InN3ScY (Imm2, No. 44) by BLYP => CBM effective mass 0.44 mₑ
BBe2F2O3Rb (R32, No. 155) by GGA-PBEsol => CBM effective mass 0.54 mₑ
gallium vanadate (GaVO4) (Cmmm, No. 65) by PW91 => CBM effective mass 0.70 mₑ
Se3SnTl2 (P-1, No. 2), cell parameters taken from K2SnSe3 by GGA-PBEsol => CBM effective mass 0.43 mₑ
Sc2InGaO6 (R3), -1% uniaxial strain along [0001] by GGA-PBEsol => CBM effective mass 0.39 mₑ
CdMgS2 (R-3m, No. 166), biaxial ε_∥ = +0.75%, (0001) plane by TASK => CBM effective mass 0.35 mₑ
hafnium tetrachloride (HfCl4) (P2/c, No. 13), uniaxial [001] strain of -0.5% by PBE+D3(BJ) => CBM effective mass 2.59 mₑ
Ce2HfO6 (P-3m1, No. 164) by GGA-PBE (remark: doubtful) => CBM effective mass 4.43 mₑ
BaO6PbSnZr (P4mm, No. 99), at 5 GPa by GGA-PBEsol => CBM effective mass 0.45 mₑ
HfN4Si2 (R3m, No. 160), biaxial ε_∥ = -2%, (11-20) plane by GGA-PBEsol => CBM effective mass 0.50 mₑ
wurtzite aluminum nitride (P63mc, No. 186), at 9 GPa by LDA => CBM effective mass 0.32 mₑ
Mg5O7Zn2 (C2/m, No. 12), uniaxial [010] strain of +1.5% by GGA-PBEsol => CBM effective mass 0.31 mₑ